First-principles data

| formula | space group | theory | result |
|---|---|---|---|
| La<sub>4</sub>Co<sub>3</sub>Ga<sub>16</sub> | P4/mmm | DFT (r2SCAN) | absorption cross section per unit volume of a small sphere in water from 400 to 700 nm 10 μm²/μm³; absorption cross section per unit volume of a small sphere in water from 700 to 1350 nm 3.0 μm²/μm³ |
| Cs<sub>3</sub>Zr<sub>2</sub>I<sub>9</sub> | P6<sub>3</sub>/mmc | r²SCAN+rVV10 shifted to the HSE06 gap | theoretical blueshift of the absorption onset from the bandgap 0.19 eV; energy at which direct absorption first reaches 10 per micrometre 1.38 eV; α<sub>direct</sub> at λ = 589 nm 1.1 per μm; ideal solar cell efficiency for a 0.5 μm thick absorber with direct absorption only 18.8 % |
| La<sub>2</sub>Co<sub>3</sub>Al<sub>9</sub> | C2/c | DFT (r2SCAN) | theoretical E<sub>gap</sub> 0.00 eV |
| TlScMo<sub>2</sub>O<sub>8</sub> | P-3m1 | DFT (r2SCAN) | valence-band separation E<sub>v1</sub> − E<sub>v2</sub> 0.11 eV |